Computed values

Calculations on an O vacancy with added 2 H near the interface of orthorhombic Hf0.5Zr0.5O2(100) on amorphous SiO2 (5.7 Å into the amorphous SiO2 from interface 1) with HSE06 (remark: one site in one model; shallow levels aren't counted; the passivant doesn't stay bonded at the defect; includes a wider rearrangement of the stack) yield a lowest-formation-energy charge state at the VBM of orthorhombic Hf₀.₅Zr₀.₅O₂ of 4 e and a lowest-energy charge state with the Fermi level at the conduction-band minimum of orthorhombic Hf₀.₅Zr₀.₅O₂ of 0.00 e.